Task: estimate the N12 result for Ni5CuSi4 (space group P4/mmm).
Answer: volume 11.2 Å³/atom

Q: What does PET-MAD-S 1.6 (machine-learned potential) give for hexagonal CuKSe (space group P6_3/mmc)?
A: The formation energy is -0.83 eV/atom.

Q: What does r²SCAN+rVV10 give for tetragonal mercury chromite (space group I4_1/amd) (-3% (100) biaxial strain)?
A: The theoretical smallest direct gap is 1.284 eV.

Q: What does AM05+SOC give for cubic GaCoRuNb (space group F-43m)?
A: The magnetic moment is 0.25 μB/atom.

Q: What does PET-OMat-S (machine-learned potential) give for Y5Ge3 (space group P63/mcm) (at 1.5 GPa)?
A: The volume is 24.7 Å³/atom.

Q: What does hybrid DFT (HSE06) give for orthorhombic Al4Ni2TaTi (space group Pmm2)?
A: The theoretical band gap is 0.00 eV.

Task: estimate the revTPSS result for tetragonal Bi2Ti2MgHf (space group I4mm) (remark: doubtful: it includes the strain energy of another functional's geometry).
Answer: formation energy -0.18 eV/atom

Q: What does vdW-DF-C09 give for Rb2CaSe2O8 (space group R-3m) (remark: doubtful)?
A: The hole mass (harmonic mean over directions) is 8.486 m_e.

Task: estimate the SevenNet-l3i5 (machine-learned potential) result for tetragonal AuCuSr4As2 (space group P4/mmm) (ordered, space group P4/mmm, 100% unlike pairs).
Answer: volume 27.7 Å³/atom

Q: What does PBEsol+DMFT give for hexagonal PdFeS2 (space group P-6m2) (ε = -3% along [0001], all other strain components zero)?
A: The largest lasting moment of a d shell in the paramagnet is 0.484 μB, the largest instantaneous moment of a d shell is 1.728 μB and the mass enhancement of the quasiparticles is 1.474.

Task: estimate the GFN1-xTB (tight binding) result for trigonal Sn5SiGe6 (space group P3m1) (-1% (0001) biaxial strain).
Answer: energy relative to the unstrained cell 1.998 meV/atom and mean in-plane stress, positive in tension -1.109 GPa

Q: What does OFR2 give for orthorhombic GaTlLi2Se4 (space group Aem2)?
A: The theoretical band gap is 0.91 eV.

Task: estimate the DFT (r2SCAN) result for monoclinic TiZrB2 (space group P2_1/c).
Answer: density 5.479 g/cm³, mean distance to the nearest neighbour 2.124 Å, lattice constant a 6.326 Å, lattice constant b 4.820 Å, lattice constant c 6.390 Å and β of the conventional cell 90.15 °

Task: estimate the PBEsol+DMFT result for orthorhombic niobium disulphide (space group Fmm2).
Answer: largest lasting moment of a d shell in the paramagnet 0.239 μB, largest instantaneous moment of a d shell 1.691 μB and mass enhancement of the quasiparticles 1.166

Q: What does PET-OMat-S (machine-learned potential) give for Pd2Ga (space group C2/m) (remark: without LO-TO splitting)?
A: The highest zone-center phonon is 210 cm-1.

Q: What does r²SCAN+D3(BJ) give for triclinic C8H6N2O2Te4 (space group P-1) (pressure: 2 GPa)?
A: The volume is 12.8 Å³/atom.

Task: estimate the DFT-PBEsol result for NiIrPt (space group Imma) (at 4.5 GPa).
Answer: density of states within about 0.2 eV of the Fermi level 1.521 states/eV per atom

Task: estimate the PBEsol+SOC result for orthorhombic Au5Fe2Si (space group Pbam) (remark: not the ground state).
Answer: magnetic moment 0.74 μB/atom

Task: estimate the DFT (LDA) result for monoclinic CH3Cl (space group P2_1/c) (remark: doubtful: the cells may differ in a second way, such as a distortion that only some of them made, so their differences needn't come from the stated change).
Answer: hole mass (harmonic mean over directions) 1.661 m_e

Task: estimate the HSE06+D3 result for alpha-nitrogen (N) (remark: doubtful: the pseudopotential, basis or grid may have caused an error).
Answer: volume 21.3 Å³/atom

Q: What does PET-OMat-S (machine-learned potential) give for TiNbSb (space group P4/nmm)?
A: The volume is 18.9 Å³/atom.

Q: What does DFT (r2SCAN) give for tetragonal Pt4Rh5 (space group I4/mmm) (+1.5% uniaxial strain parallel to [110])?
A: The lattice constant a is 8.250 Å, the lattice constant c is 3.843 Å, the density is 16.44 g/cm³, the mean distance to the nearest neighbour is 2.704 Å, the shortest distance from Rh to its first shell of neighbours is 2.676 Å and the longest distance from Rh to its first shell of neighbours is 2.787 Å.

Q: What does TPSS give for hexagonal NbGaCN (space group P-6m2)?
A: The theoretical band gap is 0.00 eV.

Task: estimate the MS2 result for cubic NbAlPb2O6 (space group Fm-3m).
Answer: hole mass (harmonic mean over directions) 0.423 m_e

Q: What does DFT-PBEsol give for orthorhombic HgAg2GeS2Te2 (space group Fmm2)?
A: The volume is 26.7 Å³/atom.

Task: estimate the DFT (r2SCAN) result for orthorhombic Zn2PSb3 (space group Cmc2_1).
Answer: density of states within about 0.4 eV of the Fermi level 0.163 states/eV per atom

Task: estimate the rMS-RPBEl result for YBi (space group Pm-3m).
Answer: density of states within about 0.2 eV of the Fermi level 1.033 states/eV per atom

Task: estimate the GFN1-xTB (tight binding) result for tetragonal SiGe7 (space group P-4m2) (pressure: 6 GPa) (remark: doubtful: the gap is so narrow that the bands may be crossed or inverted).
Answer: theoretical band gap 0.04 eV

Task: estimate the DFT (r2SCAN) result for rhombohedral Co7Mo3W2Nb (space group R3m) (-1.2% (0001) biaxial strain).
Answer: lattice constant a 4.706 Å, lattice constant c 26.00 Å, density 11.60 g/cm³, mean distance to the nearest neighbour 2.477 Å, shortest distance from Mo to its first shell of neighbours 2.677 Å and longest distance from Mo to its first shell of neighbours 3.028 Å

Task: estimate the PBEsol+DMFT result for tetragonal Cu2RhTi (space group I4/mmm) (-3% uniaxial strain parallel to [100]).
Answer: largest lasting moment of a d shell in the paramagnet 0.089 μB, largest instantaneous moment of a d shell 1.601 μB and mass enhancement of the quasiparticles 1.104

Q: What does hybrid DFT (HSE06) give for orthorhombic Sn3GeO8 (space group Immm) (-2.4% biaxial strain in (001), no Poisson relaxation)?
A: The mean distance to the nearest neighbour is 1.922 Å, the shortest distance from O to its first shell of neighbours is 1.888 Å and the longest distance from O to its first shell of neighbours is 2.064 Å.

Task: estimate the DFT-PBEsol result for monoclinic RuYCa2O6 (space group C2/m) (remark: not the ground state).
Answer: magnetic moment 0.30 μB/atom